NH₃-aided aqueous reaction of water with the SiGe model cluster GeH(SiH₃)(OH)-SiH₃ that breaks the Ge–Si bond, 3 added explicit waters, c(etchant) = 1 mol/L, along the associative path by ωB97M-V/C-PCM//B3LYP-D4 (remark: this method missed its lab check) → Gibbs energy of the reactant complex relative to the separated reactants (25 °C) 22.8 kJ/mol, Gibbs energy of the first intermediate relative to the separated reactants (adduct, 25 °C) 56.6 kJ/mol, Gibbs energy of the second transition state relative to the separated reactants (Ge-Si breaks, 25 °C) 122.2 kJ/mol, Gibbs energy of the second intermediate relative to the separated reactants (with the bond broken and a new group on the center, 25 °C) 113.4 kJ/mol, Gibbs energy of the third transition state relative to the separated reactants (H transfer, 25 °C) 127.6 kJ/mol, Gibbs energy of the product complex relative to the separated reactants (25 °C) -0.4 kJ/mol
aqueous cleavage of the Si-H bond of Si(CH3)3-H (a cluster model of hydrogen-rich SiC or SiCO) by water, adduct-free direct route in pure H₂O, 3 explicit waters in addition to the reactants by r2SCAN-D4/SMD//B3LYP-D4 (remark: this method missed its lab check) → Gibbs energy of the reactant complex relative to the separated reactants (25 °C) 19.3 kJ/mol, Gibbs energy of the first transition state relative to the separated reactants (Si-O forms and Si-H breaks, 25 °C) 153.8 kJ/mol, Gibbs energy of the intermediate relative to the separated reactants (with the bond broken and a new group on the center, 25 °C) 141.2 kJ/mol, Gibbs energy of the second transition state relative to the separated reactants (H transfer, 25 °C) 150.5 kJ/mol, Gibbs energy of the product complex relative to the separated reactants (25 °C) -63.7 kJ/mol
Si–O scission by 2 HF(aq) in the Si(OSiH₃)(OH)F-OSiH₃ cluster representing SiO₂, 1 M pre-complexed etchant, +3 explicit H2O, associative route by LC-ωPBE-D3(BJ)/SMD//B3LYP-D4 (remark: this method missed its lab check) → Gibbs energy of the reactant complex relative to the separated reactants (25 °C) 27.1 kJ/mol, Gibbs energy of the first transition state relative to the separated reactants (Si-F forms, 25 °C) 53.8 kJ/mol, Gibbs energy of the first intermediate relative to the separated reactants (adduct, 25 °C) 34.5 kJ/mol, Gibbs energy of the second transition state relative to the separated reactants (3 H transfers, 25 °C) 38.8 kJ/mol, Gibbs energy of the second intermediate relative to the separated reactants (adduct, 25 °C) 36.9 kJ/mol, Gibbs energy of the third transition state relative to the separated reactants (Si-O breaks, 25 °C) 52.1 kJ/mol
wet-etch step in which aqueous OH⁻ breaks the Ge-O bond of the SiGe oxide model Ge(OH)₃-OSiH₃, 2 added explicit waters, c(etchant) = 1 mol/L, along the associative path by ωB97M-V/C-PCM//B3LYP-D4 (remark: this method missed its lab check) → Gibbs energy of the reactant complex relative to the separated reactants (25 °C) -27.4 kJ/mol, Gibbs energy of the first transition state relative to the separated reactants (Ge-O forms and H transfer, 25 °C) -4.3 kJ/mol, Gibbs energy of the intermediate relative to the separated reactants (adduct, 25 °C) -52.9 kJ/mol, Gibbs energy of the second transition state relative to the separated reactants (Ge-O breaks, 25 °C) -23.8 kJ/mol, Gibbs energy of the product complex relative to the separated reactants (25 °C) -42.7 kJ/mol
the aqueous cleavage of the Si-H bond of Si(SiH3)3-H (a cluster model of silicon) by water, 2 further explicit waters, in pure water, direct path with no adduct by ωB97M-V/SMD//B3LYP-D4 (remark: this method missed its lab check) → Gibbs energy of the reactant complex relative to the separated reactants (25 °C) 25.1 kJ/mol, Gibbs energy of the transition state relative to the separated reactants (Si-O forms, Si-H breaks and 3 H transfers, 25 °C) 157.8 kJ/mol, Gibbs energy of the product complex relative to the separated reactants (25 °C) -19.2 kJ/mol
breaking of the silicon-oxygen (Si-O) bond of the SiO₂ model cluster Si(OSiH₃)₂(OH)-OH by OH⁻ in water, 3 added explicit waters, c(etchant) = 1 mol/L, along the associative path by PBE0-D3(BJ)/SMD//B3LYP-D4 (remark: this method missed its lab check) → Gibbs energy of the reactant complex relative to the separated reactants (25 °C) -16.4 kJ/mol, Gibbs energy of the first transition state relative to the separated reactants (Si-O forms and H transfer, 25 °C) 48.0 kJ/mol, Gibbs energy of the intermediate relative to the separated reactants (adduct, 25 °C) 14.0 kJ/mol, Gibbs energy of the second transition state relative to the separated reactants (Si-O breaks and H transfer, 25 °C) 45.5 kJ/mol, Gibbs energy of the product complex relative to the separated reactants (25 °C) -12.6 kJ/mol
hydrolytic scission of the Si–C bond of Si(OSiH₃)(OH)₂–CH₃, a molecular model of low-k organosilicate glass, promoted by ethylenediamine (EDA) in water, 3 added explicit waters, c(etchant) = 1 mol/L, along the associative path by LC-ωPBE-D3(BJ)/SMD//B3LYP-D4 (remark: this method missed its lab check) → Gibbs energy of the reactant complex relative to the separated reactants (25 °C) 2.5 kJ/mol, Gibbs energy of the first transition state relative to the separated reactants (Si-O forms and H transfer, 25 °C) 61.6 kJ/mol, Gibbs energy of the intermediate relative to the separated reactants (adduct, 25 °C) 48.9 kJ/mol, Gibbs energy of the second transition state relative to the separated reactants (Si-C breaks and H transfer, 25 °C) 154.6 kJ/mol, Gibbs energy of the product complex relative to the separated reactants (25 °C) -85.1 kJ/mol
aqueous oxidation of the Si-H bond of Si(OSiH3)2(SiH3)-H (a cluster model of silicon's native oxide) by peracetic acid with HF, 3 additional explicit water molecules, 1 M preassociated etchant, stepwise oxidation by LC-ωPBE-D3(BJ)/SMD//B3LYP-D4 (remark: this method missed its lab check) → Gibbs energy of the reactant complex relative to the separated reactants (25 °C) 23.3 kJ/mol, Gibbs energy of the first transition state relative to the separated reactants (Si-O forms and H transfer, 25 °C) 67.4 kJ/mol, Gibbs energy of the intermediate relative to the separated reactants (adduct, 25 °C) 66.2 kJ/mol, Gibbs energy of the second transition state relative to the separated reactants (H-O forms, Si-H breaks, O-O breaks and 2 H transfers, 25 °C) 116.6 kJ/mol, Gibbs energy of the product complex relative to the separated reactants (25 °C) -442.8 kJ/mol
water attack that cleaves the Nb–N bond of the oxidized niobium nitride surface model NbO(OH)₂-NHNbO(OH)₂ in an aqueous medium, +3 explicit H2O, pure H2O, hydrolysis by PBE0-D3(BJ)/SMD//B3LYP-D4 (remark: this method missed its lab check; includes the metal's uptake of water; the metal may hold too few waters; forms with a further bridge, which can be much lower, were left out) → Gibbs energy of the reactant complex relative to the separated reactants (25 °C) -56.9 kJ/mol, Gibbs energy of the transition state relative to the separated reactants (Nb-N breaks, 25 °C) -30.8 kJ/mol, Gibbs energy of the product complex relative to the separated reactants (25 °C) -109.2 kJ/mol
H₃PO₄ attack on a Cd(OH)(H₂O)₂-TeH cluster representing CdTe with Cd–Te bond rupture in aqueous medium, 3 additional explicit water molecules, 1 M etchant, pathway in which the metal first binds the incoming group by LC-ωPBE-D3(BJ)/SMD//B3LYP-D4 (remark: this method missed its lab check; a structure keeps a stray imaginary mode; includes the metal's uptake of water; the metal may hold too few waters) → Gibbs energy of the reactant complex relative to the separated reactants (25 °C) -44.7 kJ/mol, Gibbs energy of the first transition state relative to the separated reactants (Cd-O forms, 25 °C) -37.1 kJ/mol, Gibbs energy of the intermediate relative to the separated reactants (with the bond whole and a new group other than water on the metal, 25 °C) -59.0 kJ/mol, Gibbs energy of the second transition state relative to the separated reactants (Cd-O forms and Cd-Te breaks, 25 °C) -2.9 kJ/mol, Gibbs energy of the product complex relative to the separated reactants (25 °C) -9.8 kJ/mol
Si–Ge bond cleavage in SiH(OH)₂-GeH₃ (a cluster model of SiGe) by aqueous F⁻ in the presence of NH₄⁺, 1 M pre-complexed etchant, +3 explicit H2O, associative route by ωB97M-V/SMD//B3LYP-D4 (remark: this method missed its lab check) → Gibbs energy of the reactant complex relative to the separated reactants (25 °C) 12.0 kJ/mol, Gibbs energy of the first transition state relative to the separated reactants (Si-F forms, 25 °C) 31.4 kJ/mol, Gibbs energy of the first intermediate relative to the separated reactants (adduct, 25 °C) 24.3 kJ/mol, Gibbs energy of the second transition state relative to the separated reactants (Si-Ge breaks, 25 °C) 28.8 kJ/mol, Gibbs energy of the second intermediate relative to the separated reactants (with the bond broken and a new group on the center, 25 °C) 5.1 kJ/mol, Gibbs energy of the third transition state relative to the separated reactants (H transfer, 25 °C) 15.9 kJ/mol
the aqueous cleavage of the Ti-O bond of Ti(OSiH3)2(OH)-OSiH3 (a cluster model of a silicate of Ti) by acid hydrolysis with H3O⁺, 3 further explicit waters, etchant at 1 mol/L, hydrolysis by PBE0-D3(BJ)/SMD//B3LYP-D4 (remark: this method missed its lab check; includes the metal's uptake of water; the metal may hold too few waters; forms with a further bridge, which can be much lower, were left out) → Gibbs energy of the reactant complex relative to the separated reactants (25 °C) 6.6 kJ/mol, Gibbs energy of the transition state relative to the separated reactants (Ti-O breaks, 25 °C) 58.1 kJ/mol, Gibbs energy of the product complex relative to the separated reactants (25 °C) 38.5 kJ/mol
the aqueous cleavage of the Hf-N bond of Hf(OH)3-NH2 (a cluster model of the oxidised surface of a nitride of Hf) by OH⁻, 3 further explicit waters, etchant at 1 mol/L, hydrolysis by LC-ωPBE-D3(BJ)/SMD//B3LYP-D4 (remark: this method missed its lab check; includes the metal's uptake of water; the metal may hold too few waters) → Gibbs energy of the reactant complex relative to the separated reactants (25 °C) -144.7 kJ/mol, Gibbs energy of the transition state relative to the separated reactants (Hf-N breaks, 25 °C) -95.2 kJ/mol, Gibbs energy of the product complex relative to the separated reactants (25 °C) -128.9 kJ/mol
aqueous oxidation of the Si-H bond of Si-H at a corner of a ten-atom cage cut from silicon and capped with H, as on a (111) face (a cluster model of silicon) by H2O2 with NH3, 3 additional explicit water molecules, 1 M preassociated etchant, stepwise oxidation by ωB97M-V/C-PCM//B3LYP-D4 (remark: this method missed its lab check) → Gibbs energy of the reactant complex relative to the separated reactants (25 °C) 36.4 kJ/mol, Gibbs energy of the first transition state relative to the separated reactants (Si-O forms, 25 °C) 69.9 kJ/mol, Gibbs energy of the intermediate relative to the separated reactants (adduct, 25 °C) 63.0 kJ/mol, Gibbs energy of the product complex relative to the separated reactants (25 °C) -373.4 kJ/mol
the aqueous oxidation of the Si-Si bond of SiF3-SiH2SiH3 (a cluster model of silicon) by peracetic acid, 3 further explicit waters, etchant at 1 mol/L, multistep oxidation by r2SCAN-D4/SMD//B3LYP-D4 (remark: this method missed its lab check) → Gibbs energy of the reactant complex relative to the separated reactants (25 °C) 23.5 kJ/mol, Gibbs energy of the first transition state relative to the separated reactants (Si-O forms and H transfer, 25 °C) 23.4 kJ/mol, Gibbs energy of the intermediate relative to the separated reactants (adduct, 25 °C) 9.8 kJ/mol, Gibbs energy of the second transition state relative to the separated reactants (2 Si-O bonds form, Si-Si breaks and O-O breaks, 25 °C) 1.0 kJ/mol, Gibbs energy of the product complex relative to the separated reactants (25 °C) -510.8 kJ/mol
aqueous cleavage of the Si-C bond of Si(OH)₃-C₆H₅ (a cluster model of a low-k film, as made or after a plasma) by OH⁻, 3 added explicit waters, c(etchant) = 1 mol/L, along the associative path by PBE0-D3(BJ)/SMD//B3LYP-D4 (remark: this method missed its lab check) → Gibbs energy of the reactant complex relative to the separated reactants (25 °C) -14.1 kJ/mol, Gibbs energy of the first transition state relative to the separated reactants (Si-O forms, 25 °C) 41.8 kJ/mol, Gibbs energy of the intermediate relative to the separated reactants (adduct, 25 °C) 25.2 kJ/mol, Gibbs energy of the second transition state relative to the separated reactants (Si-C breaks and H transfer, 25 °C) 107.2 kJ/mol, Gibbs energy of the product complex relative to the separated reactants (25 °C) -103.0 kJ/mol
scission of the Si-N bond of SiF₃-NHSi(NH₂)₃ (a Si3N4 model cluster) by OH⁻ in aqueous solution, 3 added explicit waters, c(etchant) = 1 mol/L, along the associative path by ωB97M-V/SMD//B3LYP-D4 (remark: this method missed its lab check) → Gibbs energy of the reactant complex relative to the separated reactants (25 °C) 19.3 kJ/mol, Gibbs energy of the first transition state relative to the separated reactants (Si-O forms and H transfer, 25 °C) 32.9 kJ/mol, Gibbs energy of the first intermediate relative to the separated reactants (adduct, 25 °C) -67.4 kJ/mol, Gibbs energy of the second transition state relative to the separated reactants (H transfer, 25 °C) -3.8 kJ/mol, Gibbs energy of the second intermediate relative to the separated reactants (adduct, 25 °C) -14.3 kJ/mol, Gibbs energy of the third intermediate relative to the separated reactants (adduct, 25 °C) -30.9 kJ/mol
oxidative attack by peroxyacetic acid on the Si–H bond of SiH₂(OH)-H in aqueous medium, microsolvated by 3 additional H2O, c(etchant) = 1 mol/L, oxidation in multiple steps by ωB97M-V/C-PCM//B3LYP-D4 (remark: this method missed its lab check) → Gibbs energy of the reactant complex relative to the separated reactants (25 °C) 20.3 kJ/mol, Gibbs energy of the first transition state relative to the separated reactants (Si-O forms and 2 H transfers, 25 °C) 77.0 kJ/mol, Gibbs energy of the first intermediate relative to the separated reactants (adduct, 25 °C) 76.3 kJ/mol, Gibbs energy of the second intermediate relative to the separated reactants (adduct, 25 °C) 31.8 kJ/mol, Gibbs energy of the third transition state relative to the separated reactants (H-O forms, Si-H breaks, O-O breaks and 3 H transfers, 25 °C) 104.7 kJ/mol, Gibbs energy of the product complex relative to the separated reactants (25 °C) -426.5 kJ/mol
wet-etch step in which aqueous F⁻ breaks the Sn-O bond of the SnO₂ cluster model SnF₃-OSn(OH)₃, 3 additional explicit water molecules, 1 M etchant, pathway in which the metal first binds the incoming group by r2SCAN-D4/SMD//B3LYP-D4 (remark: this method missed its lab check; includes the metal's uptake of water; the metal may hold too few waters; forms with a further bridge, which can be much lower, were left out) → Gibbs energy of the reactant complex relative to the separated reactants (25 °C) -173.8 kJ/mol, Gibbs energy of the first transition state relative to the separated reactants (Sn-F forms and H transfer, 25 °C) -133.1 kJ/mol, Gibbs energy of the intermediate relative to the separated reactants (with the bond whole and a new group other than water on the metal, 25 °C) -215.9 kJ/mol, Gibbs energy of the product complex relative to the separated reactants (25 °C) -179.2 kJ/mol
the aqueous cleavage of the Si-Si bond of Si(SiH3)2(OH)-SiH3 (a cluster model of silicon) by water (helped by NH3), 3 further explicit waters, etchant at 1 mol/L, direct path with no adduct by ωB97M-V/SMD//B3LYP-D4 (remark: this method missed its lab check) → Gibbs energy of the reactant complex relative to the separated reactants (25 °C) 20.5 kJ/mol, Gibbs energy of the first transition state relative to the separated reactants (Si-O forms, Si-Si breaks and H transfer, 25 °C) 65.8 kJ/mol, Gibbs energy of the intermediate relative to the separated reactants (with the bond broken and a new group on the center, 25 °C) 42.2 kJ/mol, Gibbs energy of the second transition state relative to the separated reactants (H transfer, 25 °C) 43.7 kJ/mol, Gibbs energy of the product complex relative to the separated reactants (25 °C) -73.7 kJ/mol
Si–Ge bond oxidation reaction between Si(OH)₃-GeH₃ (cluster representation of SiGe) and the aqueous H₂O₂/NH₃ system, 3 additional explicit water molecules, 1 M preassociated etchant, stepwise oxidation by PBE0-D3(BJ)/SMD//B3LYP-D4 (remark: this method missed its lab check) → Gibbs energy of the reactant complex relative to the separated reactants (25 °C) 13.4 kJ/mol, Gibbs energy of the first transition state relative to the separated reactants (Si-O forms, 25 °C) 53.7 kJ/mol, Gibbs energy of the intermediate relative to the separated reactants (adduct, 25 °C) 38.0 kJ/mol, Gibbs energy of the second transition state relative to the separated reactants (Ge-O forms, Si-Ge breaks, O-O breaks and H transfer, 25 °C) 46.7 kJ/mol, Gibbs energy of the product complex relative to the separated reactants (25 °C) -432.3 kJ/mol
splitting of Si(OSiH₃)(OH)₂-OH (model cluster for SiO₂) at its Si–O bond by the HF₂⁻ anion together with the NH₄⁺ cation in aqueous medium, 1 M pre-complexed etchant, +3 explicit H2O, associative route by ωB97M-V/SMD//B3LYP-D4 (remark: this method missed its lab check) → Gibbs energy of the reactant complex relative to the separated reactants (25 °C) 13.8 kJ/mol, Gibbs energy of the first transition state relative to the separated reactants (Si-F forms and H transfer, 25 °C) 46.2 kJ/mol, Gibbs energy of the first intermediate relative to the separated reactants (adduct, 25 °C) 30.6 kJ/mol, Gibbs energy of the second intermediate relative to the separated reactants (adduct, 25 °C) 23.0 kJ/mol, Gibbs energy of the third intermediate relative to the separated reactants (adduct, 25 °C) 27.0 kJ/mol, Gibbs energy of the third transition state relative to the separated reactants (Si-O breaks, 25 °C) 29.8 kJ/mol
reaction of H₃PO₄(aq) with the low-k SiOCH model cluster Si(CH₃)F₂-OSiH₃ that cleaves the Si–O bond, 3 added explicit waters, c(etchant) = 1 mol/L, along the associative path by ωB97M-V/SMD//B3LYP-D4 (remark: this method missed its lab check) → Gibbs energy of the reactant complex relative to the separated reactants (25 °C) 31.4 kJ/mol, Gibbs energy of the first transition state relative to the separated reactants (Si-O forms, 25 °C) 52.0 kJ/mol, Gibbs energy of the first intermediate relative to the separated reactants (adduct, 25 °C) 47.8 kJ/mol, Gibbs energy of the second transition state relative to the separated reactants (H transfer, 25 °C) 68.4 kJ/mol, Gibbs energy of the second intermediate relative to the separated reactants (adduct, 25 °C) 60.7 kJ/mol, Gibbs energy of the product complex relative to the separated reactants (25 °C) 38.4 kJ/mol
aqueous-phase scission of the tungsten–oxygen bond in WO₂(OH)-OWO₂OH (a molecular model for WO₃) by the HF₂⁻ ion, 6 additional explicit water molecules, 1 M etchant, pathway in which the metal first binds the incoming group by ωB97M-V/SMD//B3LYP-D4 (remark: this method missed its lab check; includes the metal's uptake of water; the metal may hold too few waters; forms with a further bridge, which can be much lower, were left out) → Gibbs energy of the reactant complex relative to the separated reactants (25 °C) -74.3 kJ/mol, Gibbs energy of the first transition state relative to the separated reactants (W-F forms and H transfer, 25 °C) -53.5 kJ/mol, Gibbs energy of the first intermediate relative to the separated reactants (with the bond whole and a new group other than water on the metal, 25 °C) -87.0 kJ/mol, Gibbs energy of the second transition state relative to the separated reactants (W-F forms and H transfer, 25 °C) -63.2 kJ/mol, Gibbs energy of the second intermediate relative to the separated reactants (with the bond whole and a new group other than water on the metal, 25 °C) -105.8 kJ/mol, Gibbs energy of the third transition state relative to the separated reactants (W-O breaks, 25 °C) -56.7 kJ/mol